gas-phase EI fragmentation pathway Si(CF<sub>3</sub>)Cl<sub>3</sub> + e⁻ → [SiCl<sub>3</sub>]⁺ + CF<sub>3</sub> + 2e⁻
functional: ωB97M-V//ωB97X-D3(BJ)
remark: not checked against measurements
thermochemical onset at 0 K: 11.47 eV

gas-phase DEA reaction TeHCl + e⁻ → TeH⁻ + Cl
functional: r2SCAN-D4//ωB97X-D3(BJ)
remark: not checked against measurements
thermochemical onset at 0 K: 0.50 eV

gas-phase electron-impact dissociative ionization e + GaH(PH<sub>3</sub>) → Ga(PH<sub>3</sub>)⁺ + H + 2e
functional: r2SCAN-D4//ωB97X-D3(BJ)
remark: not checked against measurements
thermochemical onset at 0 K: 8.26 eV

the gas-phase dissociative ionization e⁻ + ZnMe(Me-amd) → Zn(Me-amd) + CH3⁺ + 2 e⁻, Me-amd: N,N'-dimethylacetamidinato
functional: r2SCAN-D4//ωB97X-D3(BJ)
remark: not checked against measurements
thermochemical onset at 0 K: 13.07 eV

electron-induced loss of a singly charged oxygen cation from gas-phase YOF leaving neutral YF and 2 free electrons
functional: PBE0-D3(BJ)//ωB97X-D3(BJ)
remark: not checked against measurements
thermochemical onset at 0 K: 20.06 eV

gas-phase dissociative ionization e⁻ + SiMe(NH2) → SiMe + NH2⁺ + 2 e⁻
functional: B2GP-PLYP-D3(BJ)//ωB97X-D3(BJ)
remark: not checked against measurements
thermochemical onset at 0 K: 15.55 eV

gas-phase electron-impact dissociative ionization e + CFClI<sub>2</sub> → CClI<sub>2</sub>⁺ + F + 2e
functional: PBE0-D3(BJ)//ωB97X-D3(BJ)
thermochemical onset at 0 K: 11.81 eV

the gas-phase dissociative electron attachment e⁻ + Ru(NMe2)3 → Ru(NMe2)2⁻ + NMe2
functional: B2GP-PLYP-D3(BJ)//ωB97X-D3(BJ)
remark: not checked against measurements; a ground state's spin is unsure
thermochemical onset at 0 K: 2.33 eV

gas-phase electron-impact dissociative ionization e + SnH<sub>2</sub>I<sub>2</sub> → SnH<sub>2</sub>I⁺ + I + 2e
functional: ωB97M-V//ωB97X-D3(BJ)
remark: not checked against measurements
thermochemical onset at 0 K: 10.12 eV

gas-phase dissociative ionization e⁻ + HNEtMe → NHEt⁺ (rearranged) + CH3 + 2 e⁻, parent molecule: ethylmethylamine
functional: ωB97M-V//ωB97X-D3(BJ)
thermochemical onset at 0 K: 8.71 eV

gas-phase ion-pair formation e⁻ + Ga(C5Me5)Me → GaMe⁺ + C5Me5⁻ + e⁻
functional: ωB97M-V//ωB97X-D3(BJ)
remark: not checked against measurements
thermochemical onset at 0 K: 7.57 eV

gas-phase dissociative ionization e⁻ + TeMe(SMe) → TeMe + SMe⁺ + 2 e⁻
functional: ωB97M-V//ωB97X-D3(BJ)
remark: not checked against measurements
thermochemical onset at 0 K: 11.28 eV

gas-phase ion-pair formation e⁻ + SiH3(OSiMe3) → SiH2(OSiMe3)⁺ + H⁻ + e⁻
functional: CCSD(T)//ωB97X-D3(BJ)
remark: not checked against measurements
thermochemical onset at 0 K: 9.91 eV

gas-phase ion-pair formation e⁻ + SiMe3Et → SiMe3⁺ + C2H5⁻ + e⁻
functional: B2GP-PLYP-D3(BJ)//ωB97X-D3(BJ)
remark: not checked against measurements
thermochemical onset at 0 K: 10.18 eV

gas-phase ion-pair formation e⁻ + Al(MeCp)Me → AlMe⁺ + MeCp⁻ + e⁻
functional: r2SCAN-D4//ωB97X-D3(BJ)
remark: not checked against measurements
thermochemical onset at 0 K: 8.19 eV

gas-phase dissociative ionization e⁻ + n-C3F7OCH3 → n-C3F7⁺ + OCH3 + 2 e⁻, parent molecule: heptafluoropropyl methyl ether
functional: PBE0-D3(BJ)//ωB97X-D3(BJ)
thermochemical onset at 0 K: 13.17 eV

gas-phase dissociative electron attachment e⁻ + GaMe2(CH2Ph) → GaMe2 + CH2Ph⁻
functional: B2GP-PLYP-D3(BJ)//ωB97X-D3(BJ)
remark: not checked against measurements
thermochemical onset at 0 K: 1.93 eV

gas-phase dissociative ionization e⁻ + Mo(O)Et → MoO⁺ + C2H5 + 2 e⁻
functional: r2SCAN-D4//ωB97X-D3(BJ)
remark: not checked against measurements; a ground state's spin is unsure
thermochemical onset at 0 K: 10.24 eV

the gas-phase dissociative electron attachment e⁻ + Mo(NtBu)Cl → MoCl + NtBu⁻
functional: PBE0-D3(BJ)//ωB97X-D3(BJ)
remark: not checked against measurements
thermochemical onset at 0 K: 4.28 eV

gas-phase dissociative electron attachment e⁻ + Al(NEtMe2) → Al⁻ + NEtMe2
functional: PBE0-D3(BJ)//ωB97X-D3(BJ)
remark: not checked against measurements
thermochemical onset at 0 K: 0.24 eV

gas-phase dissociative electron attachment e⁻ + Si(OH)(OtBu)3 → Si(OtBu)3 + OH⁻
functional: ωB97M-V//ωB97X-D3(BJ)
remark: not checked against measurements
thermochemical onset at 0 K: 4.29 eV

the gas-phase dissociative ionization e⁻ + Nb(O)Me3 → NbMe3 + O⁺ + 2 e⁻
functional: B2GP-PLYP-D3(BJ)//ωB97X-D3(BJ)
remark: not checked against measurements
thermochemical onset at 0 K: 21.94 eV

the gas-phase dissociative ionization e⁻ + (CF3)2CHOH → CF3CH(CF2)OH⁺ + F + 2 e⁻, parent molecule: hexafluoroisopropanol
functional: CCSD(T)//ωB97X-D3(BJ)
thermochemical onset at 0 K: 13.72 eV

gas-phase dissociative ionization e⁻ + SiF3(OiPr) → SiF3 + OiPr⁺ (rearranged) + 2 e⁻
functional: r2SCAN-D4//ωB97X-D3(BJ)
remark: not checked against measurements
thermochemical onset at 0 K: 10.83 eV

gas-phase dissociative ionization e⁻ + SiMe2(SH) → SiMe(SH)⁺ + CH3 + 2 e⁻
functional: B2GP-PLYP-D3(BJ)//ωB97X-D3(BJ)
remark: not checked against measurements
thermochemical onset at 0 K: 10.33 eV

the gas-phase dissociative electron attachment e⁻ + TiCl3(NEt2) → TiCl2(NEt2) + Cl⁻
functional: B2GP-PLYP-D3(BJ)//ωB97X-D3(BJ)
remark: not checked against measurements
thermochemical onset at 0 K: 0.88 eV

gas-phase DEA reaction MoSF<sub>3</sub> + e⁻ → MoSF<sub>2</sub> + F⁻
functional: r2SCAN-D4//ωB97X-D3(BJ)
remark: not checked against measurements
thermochemical onset at 0 K: 1.55 eV

gas-phase ion-pair formation e⁻ + AsMe → As⁻ + CH3⁺ + e⁻
functional: ωB97M-V//ωB97X-D3(BJ)
remark: not checked against measurements
thermochemical onset at 0 K: 11.34 eV

the gas-phase dissociative ionization e⁻ + GaMe2Cl → GaMe2 + Cl⁺ + 2 e⁻
functional: PBE0-D3(BJ)//ωB97X-D3(BJ)
remark: not checked against measurements
thermochemical onset at 0 K: 17.64 eV

gas-phase dissociative ionization e⁻ + RuCpMe → RuCp⁺ + CH3 + 2 e⁻
functional: CCSD(T)//ωB97X-D3(BJ)
remark: not checked against measurements; some of this molecule's thresholds have a large triples correction
thermochemical onset at 0 K: 8.72 eV

gas-phase DEA reaction SiCl<sub>2</sub>(NH<sub>2</sub>)<sub>2</sub> + e⁻ → SiCl(NH<sub>2</sub>)<sub>2</sub> + Cl⁻
functional: r2SCAN-D4//ωB97X-D3(BJ)
remark: not checked against measurements
thermochemical onset at 0 K: 1.24 eV

gas-phase electron-impact dissociative ionization CF<sub>3</sub>CO + e⁻ → CO⁺ + CF<sub>3</sub> + 2e⁻, parent molecule: trifluoroacetyl radical
functional: CCSD(T)//ωB97X-D3(BJ)
remark: not checked against measurements
thermochemical onset at 0 K: 14.20 eV